When monoclinic GeSbSr4 (No. 15) is calculated with r2SCAN meta-GGA, the field gradient Vzz (Ge) is 12.8 ×10²¹ V/m², the field gradient's asymmetry (Ge) is 0.31, the quadrupole coupling size (Ge) is 60.6 MHz, the highest NQR line (Ge) is 10.0 MHz, the field gradient Vzz (Sb) is 6.65 ×10²¹ V/m² and the field gradient's asymmetry (Sb) is 0.88. We ran r2SCAN meta-GGA on IrCuZn4 (Cmcm) and found that its field gradient Vzz (Ir) is -3.34 ×10²¹ V/m², its field gradient's asymmetry (Ir) is 0.65, its quadrupole coupling size (Ir) is 65.9 MHz and its highest NQR line (Ir) is 35.2 MHz. When TiMnNi2Pt2Al2 (P-4m2) is calculated with r2SCAN meta-GGA, the field gradient Vzz (Pt) is 4.81 ×10²¹ V/m² and the field gradient's asymmetry (Pt) is 0.49. When tetragonal lanthanum osmium germanide LaOsGe3 (No. 107) is calculated with r2SCAN meta-GGA, the field gradient Vzz (Os) is -3.83 ×10²¹ V/m² and the field gradient's asymmetry (Os) is 0.00. When tetragonal TiCo2Au intermetallic (No. 123) is calculated with r2SCAN meta-GGA, the field gradient Vzz (Ti) is 0.10 ×10²¹ V/m², the quadrupole coupling size (Ti) is 0.593 MHz, the highest NQR line (Ti) is 0.127 MHz and the field gradient's asymmetry (Co) is 0.47. When orthorhombic Y3Au4Sn4 intermetallic (No. 71) is calculated with r2SCAN meta-GGA, the field gradient Vzz (Au) is -8.72 ×10²¹ V/m², the field gradient's asymmetry (Au) is 0.55, the quadrupole coupling size (Au) is 115 MHz and the highest NQR line (Au) is 60.5 MHz. When monoclinic cesium silver iridium fluoride CsAgIrF6 (No. 5) is calculated with r2SCAN meta-GGA, the field gradient Vzz (Ir) is -42.8 ×10²¹ V/m², the field gradient's asymmetry (Ir) is 0.03, the quadrupole coupling size (Ir) is 844 MHz and the highest NQR line (Ir) is 422 MHz. We ran r2SCAN meta-GGA on Sr2PdAuP2 (P-6m2) and found that its field gradient Vzz (Au) is 48.3 ×10²¹ V/m² and its field gradient's asymmetry (Au) is 0.00. We ran r2SCAN+rVV10 on RbAuGeS3 (C2/m) and found that its field gradient Vzz (Au) is -57.5 ×10²¹ V/m² and its field gradient's asymmetry (Au) is 0.02. We ran r2SCAN meta-GGA on orthorhombic NbRuIrPt intermetallic (No. 47) and found that its field gradient Vzz (Pt) is 1.80 ×10²¹ V/m² and its field gradient's asymmetry (Pt) is 0.15. When tetragonal La5Zn intermetallic (No. 123) is calculated with r2SCAN meta-GGA, the field gradient Vzz (Zn) is -0.70 ×10²¹ V/m², the quadrupole coupling size (Zn) is 2.07 MHz and the highest NQR line (Zn) is 0.620 MHz. We ran r2SCAN meta-GGA on orthorhombic Ir2MgPtY3Zn2 (No. 38) and found that its field gradient Vzz (Ir) is 20.2 ×10²¹ V/m² and its field gradient's asymmetry (Ir) is 0.37. When NbNi3Au2 (Cmmm) is calculated with r2SCAN meta-GGA, the field gradient Vzz (Au) is -3.22 ×10²¹ V/m² and the field gradient's asymmetry (Au) is 0.10. When tetragonal ScIrGaAl4 intermetallic (No. 123) is calculated with r2SCAN meta-GGA, the field gradient Vzz (Ir) is 8.84 ×10²¹ V/m², the field gradient's asymmetry (Ir) is 0.00, the quadrupole coupling size (Ir) is 174 MHz and the highest NQR line (Ir) is 87.2 MHz. We ran r2SCAN meta-GGA on monoclinic Mg5Au2Ga5 intermetallic (No. 12) and found that its field gradient Vzz (Au) is 22.1 ×10²¹ V/m², its field gradient's asymmetry (Au) is 0.01, its quadrupole coupling size (Au) is 292 MHz and its highest NQR line (Au) is 146 MHz. When orthorhombic FePd14Pt intermetallic (No. 38) is calculated with r2SCAN meta-GGA, the field gradient Vzz (Pt) is 2.96 ×10²¹ V/m² and the field gradient's asymmetry (Pt) is 0.20.